First-principles data

compound, symmetry, system, functional, result
La3IrGa3Ge2, "P-62m, No. 189", 193Ir Mössbauer effect, DFT (r2SCAN), electric quadrupole splitting at the iridium nucleus 0.45 mm/s; EFG tensor eigenvalue V_zz for Ir 2.91 ×10²¹ V/m²; EFG asymmetry (Ir) 0.00
Y2Ir2Cu, "Immm, No. 71", 193Ir Mössbauer effect, DFT (r2SCAN), electric quadrupole splitting at the iridium nucleus -5.67 mm/s; EFG tensor eigenvalue V_zz for Ir -33.7 ×10²¹ V/m²; EFG asymmetry (Ir) 0.76
Y5IrSe4, "I4/mmm, No. 139", 193Ir Mössbauer effect, DFT (r2SCAN), electric quadrupole splitting at the iridium nucleus 4.91 mm/s; EFG tensor eigenvalue V_zz for Ir 31.8 ×10²¹ V/m²; EFG asymmetry (Ir) 0.00
Fe3Ir, "P4/mmm, No. 123", 193Ir Mössbauer effect, DFT (r2SCAN), electric quadrupole splitting at the iridium nucleus 0.69 mm/s; EFG tensor eigenvalue V_zz for Ir 4.48 ×10²¹ V/m²; EFG asymmetry (Ir) 0.00
KAu2F7, "C2/c, No. 15", 197Au Mössbauer effect, DFT (r2SCAN), electric quadrupole splitting at the gold nucleus -2.75 mm/s; EFG tensor eigenvalue V_zz for Au -24.0 ×10²¹ V/m²; EFG asymmetry (Au) 0.69
AgAuZn, "P63/mmc, No. 194", 197Au Mössbauer effect, DFT (r2SCAN), electric quadrupole splitting at the gold nucleus 0.95 mm/s; EFG tensor eigenvalue V_zz for Au 8.95 ×10²¹ V/m²; EFG asymmetry (Au) 0.00
TiNiIrAl, F-43m, 193Ir Mössbauer spectrum, DFT (r2SCAN), electric quadrupole splitting at the iridium nucleus 0.13 mm/s; EFG tensor eigenvalue V_zz for Ir 0.86 ×10²¹ V/m²; EFG asymmetry (Ir) 0.00
NbPdAu2, "P4/mmm, No. 123", 197Au Mössbauer effect, DFT (r2SCAN), electric quadrupole splitting at the gold nucleus -1.19 mm/s; EFG tensor eigenvalue V_zz for Au -11.3 ×10²¹ V/m²; EFG asymmetry (Au) 0.00
VRh6Ir, "P4/mmm, No. 123", 193Ir Mössbauer effect, DFT (r2SCAN), electric quadrupole splitting at the iridium nucleus 0.68 mm/s; EFG tensor eigenvalue V_zz for Ir 4.42 ×10²¹ V/m²; EFG asymmetry (Ir) 0.00
Co2AuAl3, "P4/mmm, No. 123", 197Au Mössbauer effect, DFT (r2SCAN), electric quadrupole splitting at the gold nucleus -0.95 mm/s; EFG tensor eigenvalue V_zz for Au -8.94 ×10²¹ V/m²; EFG asymmetry (Au) 0.00
Ti3Ir2Pt, "Cmmm, No. 65", 193Ir Mössbauer effect, DFT (r2SCAN), electric quadrupole splitting at the iridium nucleus 1.12 mm/s; EFG tensor eigenvalue V_zz for Ir 7.27 ×10²¹ V/m²; EFG asymmetry (Ir) 0.02
Mg8IrAg2, "Immm, No. 71", 193Ir Mössbauer effect, DFT (r2SCAN), electric quadrupole splitting at the iridium nucleus 1.58 mm/s; EFG tensor eigenvalue V_zz for Ir 9.12 ×10²¹ V/m²; EFG asymmetry (Ir) 0.90